First-principles data

* gaseous Co(vtms)(CO)2(NO), name: dicarbonyl(nitrosyl)(vinyltrimethylsilane)cobalt: G0W0@ωB97X-D3(BJ)//ωB97X-D3(BJ) (remark: not checked against measurements; spin-contaminated) binding energy of the occupied level numbered 25 from the HOMO, degenerate sets counted once 15.4 eV, binding energy of the occupied level numbered 26 from the HOMO, degenerate sets counted once 15.7 eV, binding energy of the occupied level numbered 27 from the HOMO, degenerate sets counted once 15.9 eV, binding energy of the occupied level numbered 28 from the HOMO, degenerate sets counted once 16.1 eV, binding energy of the occupied level numbered 29 from the HOMO, degenerate sets counted once 16.3 eV, binding energy of the occupied level numbered 30 from the HOMO, degenerate sets counted once 16.4 eV
* gaseous Rh(dmae)2, name: bis(2-dimethylaminoethoxo)rhodium: G0W0@ωB97X-D3(BJ)//ωB97X-D3(BJ) (remark: not checked against measurements) binding energy of the occupied level numbered 25 from the HOMO, degenerate sets counted once 16.6 eV, binding energy of the occupied level numbered 26 from the HOMO, degenerate sets counted once 19.1 eV, binding energy of the occupied level numbered 27 from the HOMO, degenerate sets counted once 20.8 eV, binding energy of the occupied level numbered 28 from the HOMO, degenerate sets counted once 23.1 eV, binding energy of the occupied level numbered 29 from the HOMO, degenerate sets counted once 23.4 eV, binding energy of the occupied level numbered 30 from the HOMO, degenerate sets counted once 28.4 eV
* gaseous Ru(Me-amd)2, name: bis(N,N'-dimethylacetamidinato)ruthenium: G0W0@ωB97X-D3(BJ)//ωB97X-D3(BJ) (remark: not checked against measurements) binding energy of the occupied level numbered 25 from the HOMO, degenerate sets counted once 16.0 eV, binding energy of the occupied level numbered 26 from the HOMO, degenerate sets counted once 16.1 eV, binding energy of the occupied level numbered 27 from the HOMO, degenerate sets counted once 17.0 eV, binding energy of the occupied level numbered 28 from the HOMO, degenerate sets counted once 20.9 eV, binding energy of the occupied level numbered 29 from the HOMO, degenerate sets counted once 22.7 eV, binding energy of the occupied level numbered 30 from the HOMO, degenerate sets counted once 23.6 eV
* gaseous MnCp(CO)(PF3), name: carbonyl(cyclopentadienyl)(trifluorophosphine)manganese: G0W0@ωB97X-D3(BJ)//ωB97X-D3(BJ) (remark: not checked against measurements; a ground state's spin is unsure) binding energy of the occupied level numbered 25 from the HOMO, degenerate sets counted once 22.1 eV, binding energy of the occupied level numbered 26 from the HOMO, degenerate sets counted once 22.9 eV, binding energy of the occupied level numbered 27 from the HOMO, degenerate sets counted once 27.3 eV, binding energy of the occupied level numbered 28 from the HOMO, degenerate sets counted once 34.5 eV, binding energy of the occupied level numbered 29 from the HOMO, degenerate sets counted once 37.9 eV, binding energy of the occupied level numbered 30 from the HOMO, degenerate sets counted once 39.4 eV
* gaseous FeI2(CO)3, name: tricarbonyldiiodoiron: G0W0@ωB97X-D3(BJ)//ωB97X-D3(BJ) (remark: not checked against measurements; a ground state's spin is unsure) binding energy of the occupied level numbered 25 from the HOMO, degenerate sets counted once 20.6 eV, binding energy of the occupied level numbered 26 from the HOMO, degenerate sets counted once 20.9 eV, binding energy of the occupied level numbered 27 from the HOMO, degenerate sets counted once 36.2 eV, binding energy of the occupied level numbered 28 from the HOMO, degenerate sets counted once 37.0 eV